DFT results

MgCrO4 [Cmcm], -2% uniaxial strain along [001]
functional: PBEsol
calculated smallest direct gap: 2.402 eV

BaPbZr2O6 [P4/mmm]
functional: PBEsol
calculated smallest direct gap: 3.403 eV

Ba2PbSn3O9 [P4/mmm], uniaxial strain ∥ [100]: +3%
functional: PBE
calculated smallest direct gap: 1.091 eV

Si5GeN8 [Cc], uniaxial strain ∥ [100]: -2.4%
functional: HSE06@PBE
calculated smallest direct gap: 5.945 eV

wurtzite LiF [P63mc]
functional: HSE06@PBE
calculated smallest direct gap: 9.849 eV
experimental value: LiF (Fm-3m): band gap 14.2 eV (bulk)

Si3CO8 [C2]
functional: HSE06@PBE
calculated smallest direct gap: 7.887 eV

cubic LaAlO3
functional: WC
calculated smallest direct gap: 3.529 eV
experimental value: LaAlO3 (perovskite, R-3c): band gap 5.6 eV

Sc8AlInN10 [P2/m]
functional: HSE06
remark: doubtful: the step to a band edge, which was taken from another method's bands, may not hold here
calculated smallest direct gap: 1.405 eV

Cd6S4SeTe [P3m1]
functional: HSE06+D3(BJ)-ATM
calculated smallest direct gap: 0.536 eV

CdZnGe4O10 [Amm2], under biaxial strain of -1.6% in the (001) plane
functional: HSE06
calculated smallest direct gap: 3.142 eV

AlF3 [Pm-3m], -2% biaxial strain in the (001) plane
functional: HSE06@PBE
calculated smallest direct gap: 11.15 eV
experimental value: unstrained AlF3 (R-3c): band gap 11.0 eV (approximate value)

vacancy-ordered double perovskite Rb2TiCl6 [Fm-3m]
functional: HSE06
calculated smallest direct gap: 3.505 eV